Calculated properties

Task: estimate the r²SCAN result for an In atom (neighbours O at 2.03, 2.05, 2.15, 2.20 and 2.22 Å; nearest metal In at 3.12 Å; 2.31 Å from the defect) at an O vacancy (charge +2; the missing O was bonded to 4 In; nearest metals In at 1.9 Å, In at 2.3 Å, In at 2.6 Å, In at 2.8 Å and In at 3.0 Å) in amorphous In2O3 (remark: not checked against measurements; a learned potential made the glass; without the cell's charged background, about 0.2 eV higher per unit of positive charge; with the core hole its sign may differ).
Answer: ΔE$_{B}$(In 1s, initial state) with respect to the pristine-film In average 0.48 eV and initial-state indium 1s core-electron binding energy minus that of the same atom without the defect 0.74 eV

Q: What does r²SCAN give for an In atom (with a share of the trapped electrons; neighbours O at 2.11, 2.18, 2.49 and 2.52 Å; nearest metal Ga at 2.72 Å; 3.25 Å from the defect) at interstitial H (charge -1; as a hydroxyl; nearest metals Ga at 2.6 Å, Zn at 2.6 Å, Zn at 2.7 Å, In at 3.0 Å and Ga at 3.2 Å) in am-InGaZnO$_{4}$ (remark: not checked against measurements; a learned potential made the glass; it may ionize in a larger cell; metals trap two of the electrons, and in HSE06 such forms are almost never as stable as charge +1; includes a lasting rearrangement of the glass; without the cell's charged background, about 0.2 eV higher per unit of positive charge; with the core hole its sign may differ)?
A: The ΔE$_{B}$(In 1s, initial state) with respect to the pristine-film In average is -0.06 eV and the initial-state indium 1s core-electron binding energy minus that of the same atom without the defect is -0.34 eV.

Task: estimate the r²SCAN result for an In atom (bonded to 6 O; 3.48 Å from the defect) at an O vacancy (charge 0; the missing O was bonded to 1 In and 3 Zn; nearest metals Zn at 1.4 Å, Zn at 1.8 Å, Zn at 1.9 Å, In at 2.3 Å and Zn at 3.0 Å) in amorphous In-Zn mixed oxide with a molar In-to-Zn ratio of 1:1 (remark: not checked against measurements; a learned potential made the glass; with the core hole its sign may differ).
Answer: ΔE$_{B}$(In 1s, initial state) with respect to the pristine-film In average -0.15 eV and initial-state indium 1s core-electron binding energy minus that of the same atom without the defect 0.05 eV

Task: estimate the r²SCAN result for an In atom (bonded to 6 O; 2.84 Å from the defect) at interstitial H (charge -1; as a hydroxyl; nearest metals Zn at 2.5 Å, In at 2.8 Å, In at 2.8 Å, Ga at 3.0 Å and Ga at 3.1 Å) in In-Ga-Zn oxide (amorphous, 4:1:1 metal atomic ratio) (remark: not checked against measurements; a learned potential made the glass; it may ionize in a larger cell; metals trap two of the electrons, and in HSE06 such forms are almost never as stable as charge +1; without the cell's charged background, about 0.2 eV higher per unit of positive charge; with the core hole its sign may differ).
Answer: ΔE$_{B}$(In 1s, initial state) with respect to the pristine-film In average 0.00 eV and initial-state indium 1s core-electron binding energy minus that of the same atom without the defect 0.15 eV

Task: estimate the r²SCAN result for an In atom (bonded to 5 O; to 6 O without the defect; 3.11 Å from the defect) at an O vacancy holding one H (charge +1; as H on metal; the missing O was bonded to 2 In and 2 Zn; nearest metals Zn at 1.8 Å, In at 2.2 Å, Zn at 2.6 Å, In at 3.1 Å and Ga at 3.1 Å) in In-Ga-Zn oxide (amorphous, 3:1:1 metal atomic ratio) (remark: not checked against measurements; a learned potential made the glass; without the cell's charged background, about 0.2 eV higher per unit of positive charge; with the core hole its sign may differ).
Answer: ΔE$_{B}$(In 1s, initial state) with respect to the pristine-film In average 0.23 eV and initial-state indium 1s core-electron binding energy minus that of the same atom without the defect 0.39 eV

Q: What does r²SCAN give for an In atom (with a share of the trapped electrons; neighbours O at 2.13, 2.28, 2.32 and 2.37 Å; nearest metal Ga at 2.81 Å; 1.89 Å from the defect) at an O vacancy (charge 0; the missing O was bonded to 2 In and 1 Ga; nearest metals Ga at 1.6 Å, In at 1.9 Å, In at 2.6 Å, Zn at 2.7 Å and Zn at 2.9 Å) in In-Ga-Zn oxide (amorphous, 2:1:1 metal atomic ratio) (remark: not checked against measurements; a learned potential made the glass; with the core hole its sign may differ)?
A: The ΔE$_{B}$(In 1s, initial state) with respect to the pristine-film In average is 0.50 eV and the initial-state indium 1s core-electron binding energy minus that of the same atom without the defect is 0.22 eV.

Task: estimate the r²SCAN result for an In atom (bonded to 5 O; 3.58 Å from the defect) at an O vacancy holding two H (charge 0; as two H on metals; the missing O was bonded to 1 Ga and 2 Zn; nearest metals Zn at 1.8 Å, Zn at 1.9 Å, Ga at 2.4 Å, Zn at 3.3 Å and Ga at 3.3 Å) in In-Ga-Zn oxide (amorphous, 1:1:4 metal atomic ratio) (remark: not checked against measurements; a learned potential made the glass; with the core hole its sign may differ).
Answer: ΔE$_{B}$(In 1s, initial state) with respect to the pristine-film In average -0.08 eV and initial-state indium 1s core-electron binding energy minus that of the same atom without the defect -0.48 eV

Q: What does r²SCAN give for an In atom (bonded to 5 O; to 6 O without the defect; 3.71 Å from the defect) at interstitial H (charge -1; as a hydroxyl; nearest metals Ga at 2.4 Å, Ga at 2.5 Å, Ga at 2.9 Å, In at 3.1 Å and Ga at 3.3 Å) in In-Ga-Zn oxide (amorphous, 1:4:1 metal atomic ratio) (remark: not checked against measurements; a learned potential made the glass; metals trap two of the electrons, and in HSE06 such forms are almost never as stable as charge +1; without the cell's charged background, about 0.2 eV higher per unit of positive charge; with the core hole its sign may differ)?
A: The ΔE$_{B}$(In 1s, initial state) with respect to the pristine-film In average is 0.25 eV and the initial-state indium 1s core-electron binding energy minus that of the same atom without the defect is 0.13 eV.

Task: estimate the r²SCAN result for an In atom (bonded to 5 O; to 6 O without the defect; 2.32 Å from the defect) at an O vacancy (charge +2; the missing O was bonded to 4 In; nearest metals In at 2.1 Å, In at 2.2 Å, In at 2.3 Å, In at 2.3 Å and In at 3.4 Å) in amorphous In-Zn oxide (In:Zn = 5:1) (remark: not checked against measurements; a learned potential made the glass; includes a lasting rearrangement of the glass; without the cell's charged background, about 0.2 eV higher per unit of positive charge; with the core hole its sign may differ).
Answer: ΔE$_{B}$(In 1s, initial state) with respect to the pristine-film In average 0.20 eV and initial-state indium 1s core-electron binding energy minus that of the same atom without the defect 0.23 eV

Q: What does r²SCAN give for an In atom (bonded to 6 O; 3.32 Å from the defect) at an O vacancy (charge 0; the missing O was bonded to 1 In and 3 Zn; nearest metals Zn at 1.7 Å, Zn at 1.8 Å, In at 2.0 Å, Zn at 2.4 Å and In at 3.3 Å) in amorphous In-Zn mixed oxide with a molar In-to-Zn ratio of 1:3 (remark: not checked against measurements; a learned potential made the glass; with the core hole its sign may differ)?
A: The ΔE$_{B}$(In 1s, initial state) with respect to the pristine-film In average is -0.03 eV and the initial-state indium 1s core-electron binding energy minus that of the same atom without the defect is 0.01 eV.

Q: What does r²SCAN give for an In atom (bonded to 6 O; 3.79 Å from the defect) at an O vacancy holding one H (charge -1; as H on metal; the missing O was bonded to 3 In; nearest metals In at 2.1 Å, In at 2.2 Å, In at 2.3 Å, In at 2.6 Å and In at 3.6 Å) in amorphous In-Ga-Zn oxide (In:Ga:Zn = 10:1:1) (remark: not checked against measurements; a learned potential made the glass; it may ionize in a larger cell; metals trap two of the electrons, and in HSE06 such forms are almost never as stable as charge +1; without the cell's charged background, about 0.2 eV higher per unit of positive charge; with the core hole its sign may differ)?
A: The ΔE$_{B}$(In 1s, initial state) with respect to the pristine-film In average is 0.26 eV and the initial-state indium 1s core-electron binding energy minus that of the same atom without the defect is -0.21 eV.

Task: estimate the r²SCAN result for an In atom (bonded to 6 O; 3.87 Å from the defect) at an O vacancy holding one H (charge +1; as H on metal; the missing O was bonded to 1 In and 3 Ga; nearest metals Ga at 2.0 Å, In at 2.3 Å, Ga at 2.4 Å, Ga at 2.9 Å and In at 3.6 Å) in amorphous In-Ga mixed oxide with a molar In-to-Ga ratio of 1:5 (remark: not checked against measurements; a learned potential made the glass; without the cell's charged background, about 0.2 eV higher per unit of positive charge; with the core hole its sign may differ).
Answer: ΔE$_{B}$(In 1s, initial state) with respect to the pristine-film In average 0.01 eV and initial-state indium 1s core-electron binding energy minus that of the same atom without the defect 0.05 eV

Task: estimate the r²SCAN result for an In atom (bonded to 5 O; 2.54 Å from the defect) at an O vacancy (charge 0; the missing O was bonded to 3 In and 1 Zn; nearest metals Zn at 1.6 Å, In at 1.9 Å, In at 2.5 Å, In at 2.9 Å and In at 3.1 Å) in In-Ga-Zn oxide (amorphous, 3:1:2 metal atomic ratio) (remark: not checked against measurements; a learned potential made the glass; it may ionize in a larger cell; with the core hole its sign may differ).
Answer: ΔE$_{B}$(In 1s, initial state) with respect to the pristine-film In average 0.07 eV and initial-state indium 1s core-electron binding energy minus that of the same atom without the defect -0.17 eV

Q: What does r²SCAN give for an In atom (bonded to 5 O; 3.86 Å from the defect) at an O vacancy (charge +2; the missing O was bonded to 2 In, 1 Ga and 1 Zn; nearest metals Ga at 1.7 Å, Zn at 2.1 Å, In at 2.4 Å, In at 2.5 Å and In at 3.5 Å) in In-Ga-Zn oxide (amorphous, 2:3:1 metal atomic ratio) (remark: not checked against measurements; a learned potential made the glass; includes a lasting rearrangement of the glass; without the cell's charged background, about 0.2 eV higher per unit of positive charge; with the core hole its sign may differ)?
A: The ΔE$_{B}$(In 1s, initial state) with respect to the pristine-film In average is 0.23 eV and the initial-state indium 1s core-electron binding energy minus that of the same atom without the defect is 0.27 eV.

Q: What does r²SCAN give for an In atom (bonded to 5 O; 3.89 Å from the defect) at an O vacancy holding one H (charge +1; as H on metal; the missing O was bonded to 3 In and 1 Ga; nearest metals Ga at 1.9 Å, In at 2.2 Å, In at 2.4 Å, In at 2.5 Å and Ga at 3.4 Å) in In-Ga-Zn oxide (amorphous, 2:1:2 metal atomic ratio) (remark: not checked against measurements; a learned potential made the glass; without the cell's charged background, about 0.2 eV higher per unit of positive charge; with the core hole its sign may differ)?
A: The ΔE$_{B}$(In 1s, initial state) with respect to the pristine-film In average is 0.09 eV and the initial-state indium 1s core-electron binding energy minus that of the same atom without the defect is 0.09 eV.

Q: What does r²SCAN give for an In atom (bonded to 4 O; to 5 O without the defect; 2.56 Å from the defect) at an O vacancy holding one H (charge +1; as H on metal; the missing O was bonded to 3 In and 1 Ga; nearest metals Ga at 2.1 Å, In at 2.2 Å, In at 2.3 Å, In at 2.6 Å and Zn at 3.6 Å) in In-Ga-Zn oxide (amorphous, 3:2:1 metal atomic ratio) (remark: not checked against measurements; a learned potential made the glass; without the cell's charged background, about 0.2 eV higher per unit of positive charge; with the core hole its sign may differ)?
A: The ΔE$_{B}$(In 1s, initial state) with respect to the pristine-film In average is 0.40 eV and the initial-state indium 1s core-electron binding energy minus that of the same atom without the defect is 0.20 eV.

Task: estimate the r²SCAN result for an In atom (bonded to 6 O; 2.63 Å from the defect) at interstitial H (charge +1; as a hydroxyl; nearest metals Ga at 2.4 Å, Ga at 2.5 Å, In at 2.6 Å, In at 2.9 Å and In at 3.1 Å) in amorphous In-Ga mixed oxide with a molar In-to-Ga ratio of 1:2 (remark: not checked against measurements; a learned potential made the glass; without the cell's charged background, about 0.2 eV higher per unit of positive charge; with the core hole its sign may differ).
Answer: ΔE$_{B}$(In 1s, initial state) with respect to the pristine-film In average -0.34 eV and initial-state indium 1s core-electron binding energy minus that of the same atom without the defect -0.05 eV

Q: What does r²SCAN give for an In atom (bonded to 4 O; 3.81 Å from the defect) at an O vacancy (charge 0; the missing O was bonded to 2 Ga and 1 Zn; nearest metals Ga at 1.6 Å, Ga at 1.6 Å, Zn at 2.4 Å, Zn at 3.2 Å and Zn at 3.6 Å) in amorphous In-Ga-Zn oxide (In:Ga:Zn = 1:1:2) (remark: not checked against measurements; a learned potential made the glass; with the core hole its sign may differ)?
A: The ΔE$_{B}$(In 1s, initial state) with respect to the pristine-film In average is -0.04 eV and the initial-state indium 1s core-electron binding energy minus that of the same atom without the defect is -0.11 eV.

Task: estimate the r²SCAN result for an In atom (bonded to 6 O; 3.61 Å from the defect) at interstitial H (charge -1; as H on metal; nearest metals Zn at 1.6 Å, Zn at 1.7 Å, In at 3.0 Å, Zn at 3.3 Å and In at 3.4 Å) in amorphous In-Zn mixed oxide with a molar In-to-Zn ratio of 2:1 (remark: not checked against measurements; a learned potential made the glass; usually not the lowest form at this charge; without the cell's charged background, about 0.2 eV higher per unit of positive charge; with the core hole its sign may differ).
Answer: ΔE$_{B}$(In 1s, initial state) with respect to the pristine-film In average -0.07 eV and initial-state indium 1s core-electron binding energy minus that of the same atom without the defect 0.01 eV

Task: estimate the r²SCAN result for an In atom (bonded to 5 O; to 6 O without the defect; 2.42 Å from the defect) at an O vacancy (charge 0; the missing O was bonded to 2 In and 2 Zn; nearest metals Zn at 1.7 Å, Zn at 1.8 Å, In at 2.4 Å, In at 2.7 Å and Zn at 2.7 Å) in In-Ga-Zn oxide (amorphous, 5:1:3 metal atomic ratio) (remark: not checked against measurements; a learned potential made the glass; with the core hole its sign may differ).
Answer: ΔE$_{B}$(In 1s, initial state) with respect to the pristine-film In average 0.09 eV and initial-state indium 1s core-electron binding energy minus that of the same atom without the defect 0.29 eV

Task: estimate the r²SCAN result for an In atom (bonded to 6 O; 3.17 Å from the defect) at interstitial H (charge -1; as a hydroxyl; nearest metals In at 2.6 Å, In at 2.8 Å, Zn at 2.8 Å, In at 2.9 Å and Zn at 3.0 Å) in In-Ga-Zn oxide (amorphous, 4:2:3 metal atomic ratio) (remark: not checked against measurements; a learned potential made the glass; it may ionize in a larger cell; metals trap two of the electrons, and in HSE06 such forms are almost never as stable as charge +1; without the cell's charged background, about 0.2 eV higher per unit of positive charge; with the core hole its sign may differ).
Answer: ΔE$_{B}$(In 1s, initial state) with respect to the pristine-film In average -0.80 eV and initial-state indium 1s core-electron binding energy minus that of the same atom without the defect -0.49 eV

Q: What does r²SCAN give for an In atom (bonded to 5 O; 3.79 Å from the defect) at an O vacancy (charge 0; the missing O was bonded to 2 In and 2 Zn; nearest metals In at 1.4 Å, Zn at 2.2 Å, Zn at 2.6 Å, Zn at 2.6 Å and In at 2.7 Å) in In-Ga-Zn oxide (amorphous, 5:1:6 metal atomic ratio) (remark: not checked against measurements; a learned potential made the glass; with the core hole its sign may differ)?
A: The ΔE$_{B}$(In 1s, initial state) with respect to the pristine-film In average is 0.11 eV and the initial-state indium 1s core-electron binding energy minus that of the same atom without the defect is 0.14 eV.

Task: estimate the r²SCAN result for an In atom (bonded to 5 O; to 6 O without the defect; 2.49 Å from the defect) at an O vacancy holding one H (charge -1; as H on metal; the missing O was bonded to 3 In and 1 Ga; nearest metals Ga at 1.6 Å, In at 2.3 Å, In at 2.6 Å, In at 3.0 Å and In at 3.6 Å) in amorphous In-Ga oxide (In:Ga = 3:1) (remark: not checked against measurements; a learned potential made the glass; it may ionize in a larger cell; metals trap two of the electrons, and in HSE06 such forms are almost never as stable as charge +1; without the cell's charged background, about 0.2 eV higher per unit of positive charge; with the core hole its sign may differ).
Answer: ΔE$_{B}$(In 1s, initial state) with respect to the pristine-film In average 0.29 eV and initial-state indium 1s core-electron binding energy minus that of the same atom without the defect 0.24 eV

Q: What does r²SCAN give for an In atom (with a share of the trapped electrons; neighbours O at 2.08, 2.28, 2.32 and 2.46 Å; nearest metal Zn at 2.61 Å; 3.8 Å from the defect) at interstitial H (charge -1; as a hydroxyl; nearest metals Zn at 2.4 Å, In at 2.7 Å, In at 2.8 Å, Ga at 2.9 Å and In at 3.1 Å) in In-Ga-Zn oxide (amorphous, 2:2:1 metal atomic ratio) (remark: not checked against measurements; a learned potential made the glass; metals trap two of the electrons, and in HSE06 such forms are almost never as stable as charge +1; without the cell's charged background, about 0.2 eV higher per unit of positive charge; with the core hole its sign may differ)?
A: The ΔE$_{B}$(In 1s, initial state) with respect to the pristine-film In average is 0.09 eV and the initial-state indium 1s core-electron binding energy minus that of the same atom without the defect is -0.07 eV.